DFT results

crystal & space group & case & theory & lowest ω$_{opt}$(Γ) from HSE06 (< 0 if imaginary) [cm-1] & HSE06 highest zone-center phonon frequency without the non-analytical correction [cm-1] & wavenumber of the softest cell-doubling phonon with the HSE06 hybrid functional (negative when imaginary) [cm-1] & HSE06 imaginary soft-mode frequency (most negative value, 0 if none) [cm-1] & upper limit of the phonon spectrum calculated with HSE06 [cm-1] & average phonon frequency (HSE06) [cm-1] \\
\hline
KCuS2 & Cmcm & element: Cu & harmonic phonons in HSE06 (as a correction to r2SCAN's) & 30 & 411 & 25 & 0 & 418 & 186 \\